Calculated properties

Ru2SiGe in P3m1, No. 156; rev-vdW-DF2 (remark: doubtful: it includes the strain energy of another functional's geometry); enthalpy of formation -0.38 eV per atom
Cs2Ag2HfSe4 in C222; r2SCAN+rVV10 (remark: doubtful: it includes the strain energy of another functional's geometry); enthalpy of formation -1.16 eV per atom